First-principles data

Compound, Symmetry, System, Theory, Remark, Resonant phonon-scattering frequency [THz]
β-SiC, -, "O_i defect, neutral charge state", HSE06 (partly with r2SCAN force constants) + T-matrix, "not checked against measurements; from a small supercell, whose images affect the defect strongly; rough, as an atom is too loosely held to be harmonic", 1.0
BN, F-43m, "interstitial F, charge -1", HSE06 (partly with r2SCAN force constants) + T-matrix, not checked against measurements; the defect's scattering is probably a little low; a weak resonance can come from the cell's size, 8.1
cubic diamond (C), -, "Sc_C defect, charge state -1", PBEsol (partly with r2SCAN force constants) + T-matrix, "not checked against measurements; from a small supercell, whose images affect the defect strongly", 4.5
c-Si, -, "O_Si defect, charge state -1, 1 unpaired electron, off-center O, resembling a vacancy-interstitial pair", HSE06 (partly with r2SCAN force constants) + T-matrix, "not checked against measurements; leaves out scattering by the defect's spin or reorientation; from a small supercell, whose images affect the defect strongly", 2.9